With DFT-r2SCAN, we obtain for Ir4 Pt1 Rh5 [P4/mmm] a volume-specific absorption cross-section σ_abs/V of a small sphere in H₂O (400–700 nm) of 6.6 μm²/μm³ and a volume-specific absorption cross-section σ_abs/V of a small sphere in H₂O (700–1350 nm) of 1.6 μm²/μm³.
With DFT-r2SCAN, we obtain for Au1 Np1 O5 [C2/m] a mean atomic volume of 16 Å³ per atom.
Calculations on Au2 Cu1 In1 Te4 [I-42m] with r2SCAN+rVV10 yield an In 5p orbital occupancy per atom of 1.8, a Te 5s orbital occupancy per atom of 1.8, an occupied Te 5s band center relative to the Fermi level of -11.58 eV, a Te 5p orbital occupancy per atom of 4.4 and an occupied Te 5p band center relative to the Fermi level of -3.09 eV.
Calculations on B1 Pd6 Sr2 Zn1 [R-3m] with DFT-r2SCAN yield a λ at the reflectance dip of 460 nm and a reflectance at the dip minimum of 50 %.
Calculations on La2 O2 Pt1 [I4/mmm] with DFT-HSE06 yield a calculated band gap of 1.4 eV.
With r2SCAN shifted to the HSE06 gap, we obtain for Be2Cm2GeO7 [P-421m] a n_⊥c (λ = 589 nm) of 1.95 and a refractive index n_c at 589 nm of 1.91.
Calculations on Ga2 Si1 Ti5 [I4/mcm] with DFT-r2SCAN yield a calculated band gap of 0.0 eV.
With DFT-r2SCAN, we obtain for H5 K3 Pt1 [P4/mbm] an E above hull of 4 meV per atom, an atomization energy per atom of 2.65 eV per atom, a ρ of 3.41 g/cc and a formation energy per atom including spin-orbit coupling of -0.436 eV per atom.
Calculations on ordered Hf0.5Zr0.5RhBi [Pm] with DFT-r2SCAN yield a C46 of 0.0 GPa.
Calculations on C6H10CdN4O8S2 [P21/c] with DFT-HSE06 yield a calculated smallest direct band-gap energy E_g,dir of 5.98 eV and a calculated SOC-corrected band gap of 5.97 eV.
With DFT-r2SCAN, we obtain for Ba5Bi2O10 [Cc] a Ba 5p orbital occupancy per atom of 5.9, a Ba 5p-band center vs. VBM (occupied states) of -11.00 eV, a Bi 6s orbital occupancy per atom of 1.0, a Bi 6s-band center vs. VBM (occupied states) of -8.68 eV, a Bi 6p orbital occupancy per atom of 1.1 and a Bi 6p-band center vs. VBM (occupied states) of -3.94 eV.
With r2SCAN+rVV10, we obtain for C10H14F3NO3S [P21] an E above hull of 264 meV per atom, an atomization energy per atom of 4.49 eV per atom and a ρ of 1.56 g/cc.
With DFT-r2SCAN, we obtain for B3 Ir1 Rh3 [R-3] an interband ε_2 at 0.5 eV of 81, an interband ε_2 at 0.75 eV of 54, an interband ε_2 at 1 eV of 35, an interband ε_2 at 1.25 eV of 25, an interband ε_2 at 1.5 eV of 22 and an interband ε_2 at 2 eV of 15.
With r2SCAN+rVV10, we obtain for Cl3 Ho1 Sm1 [C2/m] a mean atomic volume of 26 Å³ per atom.
With DFT-r2SCAN, we obtain for Co1 Ga1 Mn1 Pd1 [F-43m] an interband ε_2 at 3 eV of 12 and an interband ε_2 at 5 eV of 6.6.
Calculations on As2 O16 Rb4 U3 [P21/m] with DFT-r2SCAN yield an As 4s orbital occupancy per atom of 0.5, an As 4s-band center vs. VBM (occupied states) of -7.94 eV, an As 4p orbital occupancy per atom of 1.2, an As 4p-band center vs. VBM (occupied states) of -4.43 eV, an O 2p orbital occupancy per atom of 4.7 and an O 2p-band center vs. VBM (occupied states) of -2.18 eV.
Calculations on Cr1 Ga1 Mn1 Rh1 [F-43m] with DFT-r2SCAN yield an interband ε_2 at 0.5 eV of 25, an interband ε_2 at 0.75 eV of 16, an interband ε_2 at 1 eV of 14, an interband ε_2 at 1.25 eV of 16, an interband ε_2 at 1.5 eV of 18 and an interband ε_2 at 2 eV of 20.
Calculations on As4 Ir1 Ni3 Y2 [P-4m2] with DFT-r2SCAN yield a K_0 of 142 GPa.
Calculations on Ni4 Pd1 Pt3 [P4/mmm] with DFT-r2SCAN yield an interband ε_2 at 3 eV of 12 and an interband ε_2 at 5 eV of 5.7.
Calculations on Ni1 Pt1 V1 [Imm2] with DFT-r2SCAN yield a ⟨q_Bader⟩(V) of 1.18 e, a ⟨q_Bader⟩(Ni) of -0.18 e and a ⟨q_Bader⟩(Pt) of -1.00 e.
With r2SCAN+rVV10, we obtain for I8 In1 Sn3 [R-3m] an In 5s partial density of states at the Fermi level per eV per In atom of 0.54, an In 5p partial density of states at the Fermi level per eV per In atom of 0.002, a Sn 5s partial density of states at the Fermi level per eV per Sn atom of 0.003, a Sn 5p partial density of states at the Fermi level per eV per Sn atom of 0.008 and an I 5p partial density of states at the Fermi level per eV per I atom of 0.087.
With DFT-r2SCAN, we obtain for Y2Mn5B4 [Fmmm] an ε′(633 nm) of 4.8 and an ε″(633 nm) of 17.
With DFT-r2SCAN, we obtain for Mo1 Rh2 Zn1 [P4/mmm] a Drude plasma frequency of 6.42 eV, an RMS Fermi velocity of 6.27 ×10⁵ m/s, a λ × ρ_0 of 7.77 ×10⁻¹⁶ Ω m², a lowest plasma frequency ω_p of 6.04 eV, a Drude plasma energy (maximum over directions) of 6.60 eV and a ρ_0λ along the best axis of 7.25 ×10⁻¹⁶ Ω m².
Calculations on Al2 Cu1 Ga1 [P4/mmm] with DFT-r2SCAN yield an interband ε_2 at 0.5 eV of 49, an interband ε_2 at 0.75 eV of 34, an interband ε_2 at 1 eV of 51, an interband ε_2 at 1.25 eV of 69, an interband ε_2 at 1.5 eV of 41 and an interband ε_2 at 2 eV of 30.